First-principles data

At the r²SCAN on HSE06 geometries level, a S-on-O substitution (S_{O}) in ordered Hf0.5Zr0.5O2 [Pc, no. 7] (polar orthorhombic phase, Hf and Zr in alternate (001) planes, charge +3, spin 1/2, on the O site with 2 Hf and 1 Zr at a mean 2.11 Å, about C1 symmetry, nucleus: O with 1 S at 2.06 Å, 2 Hf at 2.21 to 2.35 Å and 2 Zr at 2.30 to 2.37 Å, 2.06 Å from the atom with the most spin) (remark: this charge is never the stable one; in a test radical the isotropic part was over 25% off the all-electron value) shows an isotropic ¹⁷O hyperfine coupling a of -101 MHz and an axial ¹⁷O hyperfine coupling b (A∥ = a + 2b) of -48.0 MHz.
At the B2GP-PLYP-D3(BJ)//ωB97X-D3(BJ) level, the gas-phase dissociative ionization e⁻ + Hf(NMe2)2(OEt) → Hf(NMe2)(OEt) + NMe2⁺ (rearranged) + 2 e⁻ (remark: not checked against measurements) shows a thermochemical threshold energy at 0 K of 9.48 eV.
At the HSE06 level, a Fe interstitial (Fe_{i}) in β-Si3N4 (ground-state structure at each charge state q) (remark: the supercell may bias an open shell's anisotropy; not checked against measurements) shows a lowest principal value of the elastic dipole (positive if it expands the crystal) (charge +2, Fermi level at the valence band top) of 1.2 eV, a middle principal value of the elastic dipole (positive if it expands the crystal) (charge +2, Fermi level at the valence band top) of 3.8 eV and a highest principal value of the elastic dipole (positive if it expands the crystal) (charge +2, Fermi level at the valence band top) of 5.1 eV.
At the r²SCAN on r²SCAN+rVV10 geometries level, the reaction S-S + H2O → S-OH + H-S of one molecule with one S-S bond in amorphous GeS2 (lowest found in a search over such bonds) (remark: the same calculation in r2SCAN+rVV10 missed its lab check on reaction energies; a learned potential made the glass) shows a reaction energy (from the free gas and the empty glass, negative if favourable) of 0.74 eV.
At the PBEsol ΔSCF on r²SCAN+rVV10 geometries level, an F atom (bonded to Si, and to Zr of the surface; F-Si 1.80 Å, F-surface Zr 2.22 Å) of intact adsorbed SiF4 on bare monoclinic ZrO2(-111) (coverage 0.75 per nm²) (remark: its lab check passed, but had no case like this; at best metastable, as a reacted form is lower) shows a core-level F 1s binding energy (from the vacuum level of the adsorbate-free surface, calibrated to one measured line) of 690.54 eV.
According to rev-vdW-DF2, the reaction Rh(MeCp)(chd)* → Rh(cyclo[C(CH2)CHCHCHCH])(chd)* + H* on Rh(211) precovered with 7.9 O per nm² (1.78 nm² cell, chd: 1,3-cyclohexadiene) (remark: this method missed its lab check on clean surfaces' barriers; the layer rearranges into a higher form than its reference, and a lower one may exist) has an energy of the transition state relative to the gas-phase reactant of -0.65 eV.
According to ωB97M-V//ωB97X-D3(BJ), the gas-phase ligand exchange PtH2F4 + BH3 → PtH3F3 + BH2F (remark: not checked against measurements; a species has a lower, rearranged form; strong spin-orbit coupling is left out) has a reaction enthalpy at 298 K of 109.0 kJ/mol, a Gibbs energy of reaction at 100 °C and 1 bar of 99.1 kJ/mol, a Gibbs energy of reaction at 200 °C and 1 bar of 96.7 kJ/mol, a Gibbs energy of reaction at 300 °C and 1 bar of 94.4 kJ/mol and a Gibbs energy of reaction at 400 °C and 1 bar of 92.0 kJ/mol.
According to r²SCAN on r²SCAN+rVV10 geometries, a C atom (in C2F3O2; bonded to 3 F and C) of the adsorbed product of the step OH* + CF3COOH → O2CCF3* + H2O on hydroxylated β-Ga2O3(010), with 5.8 terminal OH and 5.8 bridging OH per nm² (coverage 0.73 per nm²) (remark: the product may have lower forms) has a Bader charge of C (ground state) of 1.90 e, a Bader charge of C (with the core hole, counting its charge) of 0.93 e and an adsorbate's gain of Bader electrons with the core hole (which overstates the charge transfer) of 0.13.
According to RPBE//rev-vdW-DF2, breakdown of Si(CH3)3 already adsorbed on cobalt (0001) into Si(CH3)2* and CH3* (remark: not checked against measurements) has a reaction energy (each species adsorbed separately) of 0.07 eV.
According to r²SCAN + T-matrix and Boltzmann transport, a Cd-on-C substitution (Cd_{C}) in 4H-SiC (polytype 4H, site C(h), charge state 0, 2 unpaired e⁻, defect conc. 1E20/cm³, avg. over directions) (remark: this method missed its lab check; leaves out scattering by the defect's spin or reorientation) has a lattice thermal conductivity at 200 K of 168 W/(m K), a lattice thermal conductivity at 400 K of 96.4 W/(m K) and a lattice thermal conductivity at 600 K of 72.7 W/(m K).
At the r²SCAN level, a Ga atom (bonded to 4 O; 3.89 Å from the defect) at an O vacancy (charge 0; the missing O was bonded to 1 In and 2 Ga; nearest metals Ga at 1.4 Å, In at 1.7 Å, Ga at 2.6 Å, Ga at 3.5 Å and Ga at 3.5 Å) in amorphous In-Ga-O with In:Ga = 1:5 (remark: not checked against measurements; a learned potential made the glass; includes a lasting rearrangement of the glass; with the core hole its sign may differ) shows an initial-state Ga 1s binding-energy shift (relative to its element's mean in the defect-free film) of -0.27 eV and an initial-state Ga 1s binding-energy shift (relative to the same atom without the defect) of -0.07 eV.
At the r²SCAN+rVV10 level, initially bare GaN(10-10), after replacing 2 N by 3 O at 3.0 places per nm² (0.99 nm² cell) shows a mean Bader charge before the modification (surface Ga bonded to 2 O of the added atoms) of 1.62 e, a mean Bader charge after the modification (surface Ga bonded to 2 O of the added atoms) of 1.77 e, a mean length of the intact back bonds to N before the modification (surface Ga bonded to 2 O of the added atoms) of 1.941 Å and a mean length of the intact back bonds to N after the modification (surface Ga bonded to 2 O of the added atoms) of 1.970 Å.